{"formula": "amorphous-phase InGaZnO4", "case": "O atom (bonded to 1 Ga and 2 Zn; to 2 Ga and 2 Zn without the defect; 3.08 Å from the defect) at an O vacancy holding one H (charge -1; as H on metal; the missing O was bonded to 1 Ga and 3 Zn; nearest metals Zn at 1.8 Å, Zn at 1.9 Å, Zn at 2.0 Å, Ga at 3.0 Å and In at 3.3 Å)", "xc": "r2SCAN", "remark": "not checked against measurements; a learned potential made the glass; it may ionize in a larger cell; metals trap two of the electrons, and in HSE06 such forms are almost never as stable as charge +1; without the cell's charged background, about 0.2 eV higher per unit of positive charge; with the core hole its sign may differ", "ΔEB(O 1s, initial state) with respect to the pristine-film O average [eV]": -0.52, "initial-state O 1s core-level shift (CLS) from the same atom's binding energy in the pristine structure [eV]": -0.69}